Computed values

| crystal | symmetry | case | functional | remark | result |
|---|---|---|---|---|---|
| amorphous In-Ga oxide (In:Ga = 1:5) | - | O atom (bonded to 1 In and 2 Ga; 3.82 Å from the defect) at an O vacancy holding one H (charge +1; as H on metal; the missing O was bonded to 1 In and 2 Ga; nearest metals Ga at 1.6 Å, Ga at 2.0 Å, In at 2.5 Å, Ga at 3.3 Å and Ga at 3.6 Å) | HSE06 on r2SCAN geometries | such values missed their lab check; a learned potential made the glass | oxygen-17 quadrupolar coupling C_Q 5.07 MHz |
| nickel | #225 | unsupported 0.73-nm-thick nanosheet with (110) faces, made, 6 atomic layers thick, [1-10] transport direction, T = 300 K | PBEsol | not checked against measurements | ballistic conductance per unit width 15.2 G₀/nm; Sharvin conductance per unit area 1.61 ×10¹⁵ S/m²; ballistic conductance per unit area normalised by its bulk value 0.845; σ/σ_bulk (same constant τ) 0.849; majority-spin ballistic conductance fraction G_maj/(G_maj + G_min) 34 % |
| O-site vacancy in 5:1 In:Nb amorphous oxide (cation atomic ratio) | - | - | HISS | a learned potential made the glass; not checked against measurements; single trapped electrons weren't searched, and may be lower in hybrids; at some sites another trap is over 1 eV lower | standard deviation over sites of the +2/0 transition level, both charges at one site 0.33 eV |
| gas-phase dissociation Se(OH)(OtBu)⁺ → Se(OH) + OtBu⁺ (rearranged) | - | - | ωB97M-V//ωB97X-D3(BJ) | not checked against measurements | reaction energy for dissociation at 0 K 0.23 eV |
| clean Ru(0001) | - | ordered monolayer of the phosphonic acid C18H39O3P (R-PO(OH)2 → RPO3* + H2, R = octadecyl), molecules packed at 3.17 per nm², 1 to a cell | rev-vdW-DF2 | this kind of calculation missed its lab check | ML thickness (top atom of uncoated substrate to top atom of film, leaving out H) 16.0 Å |
| PtSSe (S-Pt-Se from the top) on GaS in the AbbA BaC stacking | - | stacking notation starts at the bottom, capitals mark anions, common in-plane lattice imposed on the layers | optB86b-vdW | not checked against measurements; sensitive to the choice of valence shells | interlayer distance between facing atomic planes 3.160 Å |
| Sn replacing In near the interface of an amorphous HfO2 layer on amorphous In3GaZn2O8 | - | 6.3 Å into the amorphous In3GaZn2O8 from interface 2, at a site bonded to 5 O, Fermi level at the VBM of amorphous In3GaZn2O8, against grey Sn and tetragonal In | HISS | one site in one model; a hybrid's energy for a metal is a doubtful reference; not checked against measurements | formation energy (q = +1) -2.49 eV |
| Al-segregated Ir(111)/Ti(0001) coincidence interface | - | most compressed Ir site, 1.02 nm² per solute atom, 16:13 surface-cell supercell match, 13.9° in-plane twist, strain of 2.7% and 2.7% applied to Ti | r2SCAN | not checked against measurements; an idealized interface, with no sites tried inside the Ti; the interface's composition is only metastable; a lower structure may exist | segregation energy ΔE_seg from a bulk Ir substitutional site (negative if bound) 0.02 eV |